{"formula": "Cu", "sg": "Fm-3m", "case": "cleavage through a sheet of La on Cu sites in the (100) plane, 3.92 La atoms/nm² (1 per 4 primitive surface cells), charge-neutral supercell, cleaved between atomic layers 1.79 Å apart", "xc": "r²SCAN", "remark": "this method missed its lab check", "change in relaxed work of separation per La atom (bulk-to-surface segregation energy, negative if embrittling) [eV]": -3.50, "relative change in relaxed W_sep vs. the pure crystal [%]": -63.1}